1. the reaction RhCl(PF3)2* + BH2* → Rh(PF3)2* + BH2Cl* on Rh(211): optB88-vdW//rev-vdW-DF2 (remark: the same calculation in rev-vdW-DF2 missed its lab check; a bond is so stretched that an adsorbate may be little more than its pieces; the barrier may be far too high, as the path may not begin at the reactant's lowest pose; the path may not begin at the reactant's pose; no saddle, as the path falls straight to the products) E_max(proposed path) − ΣE(separately adsorbed reactants) 0.72 eV
2. MoI4* + H* → MoI3* + HI* on Mo/Si-terminated tetragonal MoSi2(110): rev-vdW-DF2 (remark: this method missed its lab check; no saddle, and the path may rise further) E_max(proposed path) − ΣE(separately adsorbed reactants) 1.50 eV
3. surface reaction acac* + HI* → Hacac* + I* on copper (111), Hacac: acetylacetone (enol), acac: acetylacetonate: optB88-vdW//rev-vdW-DF2 (remark: the same calculation in rev-vdW-DF2 missed its lab check; no saddle, as the path falls straight to the products; the top lies below the separated reactants or products) E_max(proposed path) − ΣE(separately adsorbed reactants) -0.08 eV
4. reaction of surface-bound H2O with one chlorine adatom to yield HCl and OH, both adsorbed, on the Si-terminated (210) face of HfSi (b axis shortest, a axis longest): rev-vdW-DF2 (remark: this method missed its lab check; freeing the products takes more than this barrier; no saddle was found on the path; a reactant or product has no intact minimum) E_max(proposed path) − ΣE(separately adsorbed reactants) 1.16 eV
5. reaction H2O* + I* → HI* + OH* on the Pt(111) surface: r²SCAN+rVV10//rev-vdW-DF2 (remark: the same calculation in rev-vdW-DF2 missed its lab check; probably too high; no saddle, and the path may rise further) E_max(proposed path) − ΣE(separately adsorbed reactants) 2.36 eV